First-principles data

## CaBiBS4 (space group P-1, No. 2), neutral S vacancy (VS) (site 1 of 3), pure-element reservoirs, 28-atom supercell
DFT-r2SCAN results
remark: doubtful: it includes the strain energy of another functional's geometry
defect formation energy: 3.23 eV

## CaLa4Te5 (space group I4/m, No. 87), neutral N interstitial (N(i)), pure-element reservoirs, 30-atom supercell
r2SCAN+D3(BJ)-ATM results
defect formation energy: -1.85 eV

## ScHf3Al8 (space group P3m1), neutral Hf vacancy (next to 12 Al, 1 Hf and 3 Sc), 36-atom cell, from the pure elements
r2SCAN+SOC results
remark: doubtful: it includes the strain energy of another functional's geometry
defect formation energy: 2.40 eV

## HfZrS3Te (space group P-3m1), neutral S-on-Hf antisite, 36-atom cell, from the pure elements
r2SCAN+D3(BJ) results
defect formation energy: 7.23 eV

## Ni7Sn (space group P-6m2, No. 187), neutral Ni vacancy (VNi) (site 3 of 3), supercell size: 24 atoms, chemical potential limit: Ni-rich
DFT-r2SCAN results
defect formation energy: 0.98 eV

## SrZn3Ga2 (space group P6/mmm, No. 191), neutral Ga vacancy (VGa), pure-element reservoirs, 36-atom supercell
DFT-HSE06 results
remark: doubtful: it includes the strain energy of another functional's geometry
defect formation energy: 0.25 eV

## AlBAs2 (space group P1), neutral As vacancy (site 1 of 6), 24-atom cell, from the pure elements
r2SCAN+D4 results
defect formation energy: 3.04 eV

## La3ScO (space group Pm-3m, No. 221), neutral H interstitial (H(i)), pure-element reservoirs, 35-atom supercell
DFT-PBEsol results
defect formation energy: -0.79 eV

## CaScHf2N4 (space group Imma, No. 74), neutral antisite Hf on the Sc sublattice (HfSc), pure-element reservoirs, 32-atom supercell
r2SCAN+SOC results
remark: doubtful: it includes the strain energy of another functional's geometry
defect formation energy: 0.72 eV

## TiMnPd14 (space group P4/mmm), neutral H interstitial, 32-atom cell, from the pure elements
MACE-MPA-0 (machine-learned potential) results
defect formation energy: -0.17 eV

## Au6AgIn3 (space group P21/m, No. 11), neutral In vacancy (VIn) (next to 1 Ag and 8 Au), pure-element reservoirs, 40-atom supercell
DFT-HSE06 results
remark: doubtful: it includes the strain energy of another functional's geometry
defect formation energy: 1.17 eV

## TiPdNi4 (space group F-43m), neutral Ti vacancy, 24-atom cell, from the pure elements
PET-OMat-S (machine-learned potential) results
defect formation energy: 4.48 eV